First-principles data

compound & system & functional & remark & net spin on the atom (in its Voronoi cell) [electrons] \\
\hline
anatase titanium dioxide & Cu dopant on a Ti site ($\mathrm{Cu_{Ti}}$), charge +2, spin 5/2, about Cs symmetry, nucleus: Cu with 6 O at 1.93 to 2.01 Å, part of the defect and with the most spin & DD-PBE0 on HSE06 geometries & a lower, rearranged state exists & 1.035 \\